{"compound": "SnMnCaBr6", "space_group": "P-31c", "method": "r2SCAN+U+rVV10", "sizes of spin moments (with spin-orbit coupling, Mn) [μB]": 4.56}
{"compound": "In4PtPd3", "space_group": "R-3m", "method": "r2SCAN", "interband ε2 (3 eV)": 9.4, "interband ε2 (5 eV)": 6.9}
{"compound": "MgSc3C", "space_group": "Pmmm", "method": "r2SCAN", "states at the Fermi level per eV per atom of its element (Sc 3d)": 0.58, "states at the Fermi level per eV per atom of its element (C 2p)": 0.059}
{"compound": "Al2Np", "space_group": "Fd-3m", "method": "r2SCAN", "electrons per atom (filled shells, Np 6d)": 2.6, "band centre from the Fermi level (filled shells, Np 6d) [eV]": -2.37, "electrons per atom (filled shells, Np 5f)": 4.1, "band centre from the Fermi level (filled shells, Np 5f) [eV]": -1.10, "electrons per atom (filled shells, Al 3p)": 2.0, "band centre from the Fermi level (filled shells, Al 3p) [eV]": -3.13}
{"compound": "LaPtIn2", "space_group": "Cmcm", "method": "r2SCAN", "interband ε2 (3 eV)": 11, "interband ε2 (5 eV)": 7.6}
{"compound": "CaSbO2At", "space_group": "Cmcm", "method": "r2SCAN", "distance to the next valence band [eV]": 0.00}
{"compound": "GaZn6Ag", "space_group": "R-3", "method": "r2SCAN", "interband ε2 (0.5 eV)": 100, "interband ε2 (0.75 eV)": 79, "interband ε2 (1 eV)": 71, "interband ε2 (1.25 eV)": 64, "interband ε2 (1.5 eV)": 57, "interband ε2 (2 eV)": 37}
{"compound": "Co2VTi3", "space_group": "P4/mmm", "method": "r2SCAN", "wavelength (dip in reflectance) [nm]": 490, "reflectance (dip in reflectance) [%]": 51}